Simulation summary

Mg2GeSiN4 (Pc) was studied in DFT-PBEsol, where its average ε∞ equals 4.667 and its mean long-wavelength refractive index equals 2.160.
Ta2NbP3 (P-62m) was studied in DFT-r2SCAN, where its theoretical energy gap equals 0.00 eV.
Within DFT-PBE, ordered Sr0.5Ca0.5CuO2 (P4/mmm) is found to have a near-Fermi-level density of states (DOS, window half-width ≈ 0.4 eV) of 0.191 states/eV per atom.
Neutral antisite Ca on the Sb sublattice (site 1 of 3) in Ca2AuAgSb4 (P-4m2) (32-atom simulation cell) was studied in DFT-PBEsol, where its near-Fermi-level density of states (DOS, window half-width ≈ 0.4 eV) equals 0.465 states/eV per atom.
Within DFT-PBEsol, the (110) facet of NbCo2Al (P4/mmm) (film thickness 5.9 Å) is found to have a near-Fermi-level density of states (DOS, window half-width ≈ 0.2 eV) of 0.857 states/eV per atom.
Within PET-OMat-S (machine-learned potential), HfTi2Fe (P4/mmm) is found to have a C44 of 39.79 GPa, a polycrystalline Poisson's ratio ν (Hill average) of 0.332, an isotropic aggregate VP of 4.656 km s⁻¹, a transverse sound velocity vt of the polycrystalline aggregate of 2.334 km s⁻¹ and a Debye temperature from elastic constants of 308.2 K.
Within PBE+D3(BJ), a sheet of HfSeTe (P3m1) (layer count 4) is found to have a near-Fermi-level density of states (DOS, window half-width ≈ 0.2 eV) of 0.216 states/eV per atom.
Within DFT-PBEsol, Br on the Te site in a sheet of InTe (1 in every 18 substituted) (remark: doubtful: it includes the strain energy of another functional's geometry) is found to have a substitution energy of 0.06 eV.
The (110) facet of Fe3NiB2 (Fmm2) (film thickness 3.6 Å) was studied in DFT-PBEsol, where its electron work function equals 4.52 eV.
Within DFT-PBEsol, LaYB4C4 (P4/m) is found to have a formation energy from the elements of -0.47 eV atom⁻¹.
A sheet of SbBr3 (C2/m) (1L) was studied in PBE+D3(BJ), where its ionization energy equals 6.68 eV.
Within DFT-r2SCAN, a sheet of MgSn3O4 (I4mm) (2 layers) (remark: doubtful) is found to have an ionization energy of 4.33 eV.
Within DFT-PBE, ordered In0.5Ga0.5As (P3m1) is found to have a lattice parameter a of 4.208 Å, a c-axis lattice parameter of 6.951 Å, a ρ_calc of 5.209 g/cc, an average nearest-neighbor distance of 2.541 Å and a minimum interatomic distance of 2.494 Å.
Within revTPSS, the (11-20) facet of ordered AlP0.5As0.25Sb0.25 (R3m) (film thickness 6.1 Å) (remark: doubtful: it includes the strain energy of another functional's geometry) is found to have a γ_surf of 0.74 J/m2.
The (001) facet of Ru2Si (Pnma) (film thickness 14.8 Å) was studied in DFT-PBEsol, where its electron work function equals 4.71 eV.
Within vdW-DF2, H on the F site in rock-salt LiF (1 in every 27 substituted) is found to have a substitution energy of 5.57 eV.
The (11-20) facet of ordered AlP0.25As0.5Sb0.25 (P3m1) (film thickness 10.2 Å) was studied in r2SCAN+D3(BJ), where its ionization energy equals 5.21 eV.
Within HSE06@PBE, antifluorite K2Se (Fm-3m) is found to have a theoretical energy gap of 3.20 eV.
The (100) surface of CaMnO3 (Pnma) (10.7 Å film) was studied in DFT-PBE (remark: not the ground state), where its γ_surf equals 0.90 J/m2.
ordered Al0.5Ga0.5Sb (P-4m2) was studied in DFT (LDA), where its shear modulus (VRH average) equals 31.87 GPa, its Young's modulus E in the Hill approximation equals 80.40 GPa, its GaSb–AlSb mixing energy (F-43m endmembers as reference) equals 4.133 meV per atom, its polycrystalline Poisson's ratio ν (Hill average) equals 0.261, its isotropic aggregate VP equals 4.460 km s⁻¹ and its transverse sound velocity vt of the polycrystalline aggregate equals 2.535 km s⁻¹.
NaCl-type YSb was studied in WC, where its near-Fermi-level density of states (DOS, window half-width ≈ 0.4 eV) equals 0.158 states/eV per atom.
Within DFT-PBE, Ag12In2GaSn (I4/mmm) (remark: doubtful: it includes the strain energy of another functional's geometry) is found to have an Ag6InSn–Ag6InGa mixing energy (P4/mmm endmembers as reference) of 4.357 meV per atom.
The (10-10) facet of CoPd (R-3m) (film thickness 4.6 Å) was studied in PET-OMat-S (machine-learned potential), where its γ_surf equals 1.65 J/m2.
The (010) facet of BaSeS (Cc) (film thickness 9.6 Å) was studied in DFT-PBEsol, where its theoretical Eg (direct) equals 1.370 eV.
The (010) facet of orthorhombic PdSi (film thickness 6.9 Å) was studied in DFT-r2SCAN, where its near-Fermi-level density of states (DOS, window half-width ≈ 0.2 eV) equals 0.353 states/eV per atom.
Within PBE+D3(BJ), a sheet of 1T-Nb2CS2 (P-3m1) (layer count 3) is found to have an electron work function of 5.59 eV.
Within r2SCAN+D3(BJ), a neutral P vacancy (site 2 of 2) in Li8P2BrCl (P2/m) (24-atom cell) is found to have a net μ_spin per cell of 1 μB and a largest on-site spin moment of 0.033 μB.
Within DFT-r2SCAN, a neutral Si vacancy (8-fold site) in PdNiSi2 (P21/m) (32-atom cell, μi = μi(pure element)) (remark: doubtful: it includes the strain energy of another functional's geometry) is found to have a defect formation enthalpy ΔHf of 1.25 eV.
Within HSE06@PBE, the (100) facet of InGa2N3 (Cmc21) (film thickness 5.0 Å) is found to have a theoretical energy gap of 2.22 eV.
ordered Mg1.5Zn0.5In (P-62m) was studied in DFT-r2SCAN, where its bulk modulus equals 47 GPa.
Within PBE0@PBE, B2 KCl (Pm-3m) is found to have a theoretical energy gap of 7.12 eV. Measurements on KCl (Fm-3m) find a band gap of 8.4 eV (direct).
Within r2SCAN+rVV10, a sheet of ordered CuSe0.5Te0.5 (Pmm2) (1L) (remark: doubtful) is found to have a near-Fermi-level density of states (DOS, window half-width ≈ 0.2 eV) of 0.358 states/eV per atom.